Simulation summary

Task: estimate the r2SCAN result for monoclinic CuGaW$_2$O$_8$ [P2, no. 3].
Answer: shortest Cu nearest-neighbour distance 2.053 Å and longest Cu bond length in the first coordination shell 2.219 Å